First-principles data

r2SCAN predicts that V_O + H near the interface of a-SiO2 on a-InGaZnO4 (model 2) (3.4 Å into the a-InGaZnO4 from interface 2) (remark: one site in one model; the glass itself may hold the carrier; the passivant doesn't stay bonded at the defect; includes a wider rearrangement of the stack; its depth differs with its charge; the same calculation in HSE06 missed its lab check) has a transition level above valence band of amorphous InGaZnO4 (+3/+1) of 1.28 eV.